[HSE06] ordered Hf0.5Zr0.5O2 (Pc), (Sr_{Hf} + Sr_{Hf}) complex, an ordered alloy, in its lowest form at each charge (remark: not checked against measurements): formation energy change ΔE_form at the VBM for defect charge -2 and a -1.5% hydrostatic change in cell volume = 561 meV, formation energy change ΔE_form at the VBM for defect charge -2 and a +1.5% hydrostatic change in cell volume = -545 meV, formation enthalpy change of the defect in charge state -2 with -2% equibiaxial strain in the (001) plane, Fermi energy at the valence-band edge = 853 meV, formation enthalpy change of the defect in charge state -2 with +2% equibiaxial strain in the (001) plane, Fermi energy at the valence-band edge = -876 meV, ΔE_f (q = -2, E_F = E_VBM) at -1% strain under uniaxial stress along [100] = 133 meV, ΔE_f (q = -2, E_F = E_VBM) at +1% strain under uniaxial stress along [100] = -140 meV
[HSE06] diamond-cubic Ge (Fd-3m), C on Ge's site next to S on Ge's site, in its lowest form at each charge: formation energy change ΔE_form at the VBM for defect charge +1 and a -1.5% hydrostatic change in cell volume = -120 meV, formation energy change ΔE_form at the VBM for defect charge +1 and a +1.5% hydrostatic change in cell volume = 111 meV, strain-induced change in formation energy of the defect in charge state +1 with the Fermi level at the valence band maximum, most favourable orientation, (001) biaxial strain of -2% = -136 meV, strain-induced change in formation energy of the defect in charge state +1 with the Fermi level at the valence band maximum, most favourable orientation, (001) biaxial strain of +2% = 346 meV, strain-induced shift in formation energy for the lowest-energy defect orientation, uniaxial stress along [110], -1% strain, q = +1, E_F = E_VBM = -49 meV, strain-induced shift in formation energy for the lowest-energy defect orientation, uniaxial stress along [110], +1% strain, q = +1, E_F = E_VBM = 23 meV
[HSE06] 4H-SiC (P63mc), Al on Si's site next to B on Si's site, in its lowest form at each charge (remark: not checked against measurements): formation energy change ΔE_form at the VBM for defect charge -1 and a -1.5% hydrostatic change in cell volume = -1 meV, formation energy change ΔE_form at the VBM for defect charge -1 and a +1.5% hydrostatic change in cell volume = -7 meV, formation enthalpy change of the defect in charge state -1 with +2% equibiaxial strain in the (001) plane, Fermi energy at the valence-band edge = -207 meV, strain-induced shift in formation energy for the lowest-energy defect orientation, uniaxial stress along [100], -1% strain, q = -1, E_F = E_VBM = -90 meV, strain-induced shift in formation energy for the lowest-energy defect orientation, uniaxial stress along [100], +1% strain, q = -1, E_F = E_VBM = -73 meV
[HSE06] GaP (gallium phosphide), (S_{P} + H_{i}) complex, in its lowest form at each charge (remark: not checked against measurements): formation energy relative to the unstrained crystal at -1.5% hydrostatic volume strain, defect charge 0 = 50 meV, formation energy relative to the unstrained crystal at +1.5% hydrostatic volume strain, defect charge 0 = -51 meV, E_f(ε) − E_f(0) for charge state q = 0, biaxial strain ε = -2% in the (001) plane, most favorable orientation = 72 meV, E_f(ε) − E_f(0) for charge state q = 0, biaxial strain ε = +2% in the (001) plane, most favorable orientation = -80 meV, ΔE_form (-1% strain, uniaxial stress ∥ [110], q = 0, most stable orientation) = 9 meV, ΔE_form (+1% strain, uniaxial stress ∥ [110], q = 0, most stable orientation) = -30 meV
[HSE06] ZnTe (zinc telluride), (N_{Te} + V_{Te}) complex, in its lowest form at each charge (remark: not checked against measurements): formation energy change ΔE_form at the VBM for defect charge +1 and a -1.5% hydrostatic change in cell volume = -107 meV, formation energy change ΔE_form at the VBM for defect charge +1 and a +1.5% hydrostatic change in cell volume = 94 meV, strain-induced change in formation energy of the defect in charge state +1 with the Fermi level at the valence band maximum, most favourable orientation, (001) biaxial strain of -2% = -137 meV, strain-induced change in formation energy of the defect in charge state +1 with the Fermi level at the valence band maximum, most favourable orientation, (001) biaxial strain of +2% = 129 meV, strain-induced shift in formation energy for the lowest-energy defect orientation, uniaxial stress along [110], -1% strain, q = +1, E_F = E_VBM = 1 meV, strain-induced shift in formation energy for the lowest-energy defect orientation, uniaxial stress along [110], +1% strain, q = +1, E_F = E_VBM = 15 meV
[HSE06] cubic yttrium oxide (Ia-3), point defect Sb_{Y}, in its lowest form at each charge (remark: not checked against measurements): formation energy change ΔE_form at the VBM for defect charge +2 and a -1.5% hydrostatic change in cell volume = -126 meV, formation energy change ΔE_form at the VBM for defect charge +2 and a +1.5% hydrostatic change in cell volume = 118 meV, strain-induced change in formation energy of the defect in charge state +2 with the Fermi level at the valence band maximum, most favourable orientation, (001) biaxial strain of -2% = -104 meV, strain-induced change in formation energy of the defect in charge state +2 with the Fermi level at the valence band maximum, most favourable orientation, (001) biaxial strain of +2% = 270 meV, strain-induced shift in formation energy for the lowest-energy defect orientation, uniaxial stress along [110], -1% strain, q = +2, E_F = E_VBM = -35 meV, strain-induced shift in formation energy for the lowest-energy defect orientation, uniaxial stress along [110], +1% strain, q = +2, E_F = E_VBM = 36 meV
[HSE06] beta-gallium oxide, (S_{O} + V_{Ga}) complex, in its lowest form at each charge (remark: not checked against measurements): formation energy change ΔE_form at the VBM for defect charge -3 and a -1.5% hydrostatic change in cell volume = 129 meV, formation energy change ΔE_form at the VBM for defect charge -3 and a +1.5% hydrostatic change in cell volume = -144 meV, formation enthalpy change of the defect in charge state -3 with -2% equibiaxial strain in the (001) plane, Fermi energy at the valence-band edge = -189 meV, formation enthalpy change of the defect in charge state -3 with +2% equibiaxial strain in the (001) plane, Fermi energy at the valence-band edge = -263 meV, ΔE_f (q = -3, E_F = E_VBM) at -1% strain under uniaxial stress along [100] = 52 meV, ΔE_f (q = -3, E_F = E_VBM) at +1% strain under uniaxial stress along [100] = -67 meV
[HSE06] GaSb (gallium antimonide), point defect Ga_{Sb}, in its lowest form at each charge (remark: not checked against measurements): formation energy change ΔE_form at the VBM for defect charge -2 and a -1.5% hydrostatic change in cell volume = -40 meV, formation energy change ΔE_form at the VBM for defect charge -2 and a +1.5% hydrostatic change in cell volume = 33 meV, strain-induced change in formation energy of the defect in charge state -2 with the Fermi level at the valence band maximum, most favourable orientation, (001) biaxial strain of -2% = -232 meV, strain-induced change in formation energy of the defect in charge state -2 with the Fermi level at the valence band maximum, most favourable orientation, (001) biaxial strain of +2% = -238 meV, strain-induced shift in formation energy for the lowest-energy defect orientation, uniaxial stress along [110], -1% strain, q = -2, E_F = E_VBM = -136 meV, strain-induced shift in formation energy for the lowest-energy defect orientation, uniaxial stress along [110], +1% strain, q = -2, E_F = E_VBM = -55 meV
[HSE06] MgO (magnesium oxide), (Sc_{Mg} + Ti_{Mg}) complex, in its lowest form at each charge (remark: the supercell may bias an open shell's anisotropy; not checked against measurements): formation energy relative to the unstrained crystal at -1.5% hydrostatic volume strain, defect charge 0 = 133 meV, formation energy relative to the unstrained crystal at +1.5% hydrostatic volume strain, defect charge 0 = -127 meV, E_f(ε) − E_f(0) for charge state q = 0, biaxial strain ε = -2% in the (001) plane, most favorable orientation = 242 meV, E_f(ε) − E_f(0) for charge state q = 0, biaxial strain ε = +2% in the (001) plane, most favorable orientation = -217 meV, ΔE_form (-1% strain, uniaxial stress ∥ [110], q = 0, most stable orientation) = 14 meV, ΔE_form (+1% strain, uniaxial stress ∥ [110], q = 0, most stable orientation) = -82 meV
[HSE06] alpha-quartz silica (P3221), (Mg_{Si} + Li_{i}) complex, in its lowest form at each charge (remark: not checked against measurements): formation energy change ΔE_form at the VBM for defect charge -1 and a -1.5% hydrostatic change in cell volume = 76 meV, formation energy change ΔE_form at the VBM for defect charge -1 and a +1.5% hydrostatic change in cell volume = -75 meV, formation enthalpy change of the defect in charge state -1 with -2% equibiaxial strain in the (001) plane, Fermi energy at the valence-band edge = 244 meV, formation enthalpy change of the defect in charge state -1 with +2% equibiaxial strain in the (001) plane, Fermi energy at the valence-band edge = -259 meV, strain-induced shift in formation energy for the lowest-energy defect orientation, uniaxial stress along [100], -1% strain, q = -1, E_F = E_VBM = 8 meV, strain-induced shift in formation energy for the lowest-energy defect orientation, uniaxial stress along [100], +1% strain, q = -1, E_F = E_VBM = -98 meV
[HSE06] GaAs (gallium arsenide), (Ga_{As} + N_{As}) complex, in its lowest form at each charge: formation energy change ΔE_form at the VBM for defect charge -1 and a -1.5% hydrostatic change in cell volume = -177 meV, formation energy change ΔE_form at the VBM for defect charge -1 and a +1.5% hydrostatic change in cell volume = 165 meV, strain-induced change in formation energy of the defect in charge state -1 with the Fermi level at the valence band maximum, most favourable orientation, (001) biaxial strain of -2% = -426 meV, strain-induced change in formation energy of the defect in charge state -1 with the Fermi level at the valence band maximum, most favourable orientation, (001) biaxial strain of +2% = 18 meV, strain-induced shift in formation energy for the lowest-energy defect orientation, uniaxial stress along [110], -1% strain, q = -1, E_F = E_VBM = -152 meV, strain-induced shift in formation energy for the lowest-energy defect orientation, uniaxial stress along [110], +1% strain, q = -1, E_F = E_VBM = 2 meV
[HSE06] CaF2 (Fm-3m), La on Ca's site next to interstitial H, in its lowest form at each charge (remark: not checked against measurements): formation energy relative to the unstrained crystal at -1.5% hydrostatic volume strain, defect charge 0 = 103 meV, formation energy relative to the unstrained crystal at +1.5% hydrostatic volume strain, defect charge 0 = -98 meV, E_f(ε) − E_f(0) for charge state q = 0, biaxial strain ε = -2% in the (001) plane, most favorable orientation = 178 meV, E_f(ε) − E_f(0) for charge state q = 0, biaxial strain ε = +2% in the (001) plane, most favorable orientation = -224 meV, ΔE_form (-1% strain, uniaxial stress ∥ [110], q = 0, most stable orientation) = 25 meV, ΔE_form (+1% strain, uniaxial stress ∥ [110], q = 0, most stable orientation) = -28 meV